Simulation summary

r2SCAN ΔSCF gives a Si-on-B substitution paired with a Si-on-B substitution (Si_B–Si_B) in BN (No. 216) (charge 0, atom: B with 4 N at 1.57 to 1.58 Å, 2.4 Å from the defect) (remark: such values missed their lab check, which had only other elements) a B 1s core-level shift (CLS) referenced to the ideal bulk crystal of 0.19 eV, an initial-state term of ΔEB(B 1s) (defective minus perfect crystal) of 0.34 eV and a screening contribution to the B 1s binding-energy shift with respect to the pristine crystal of -0.15 eV.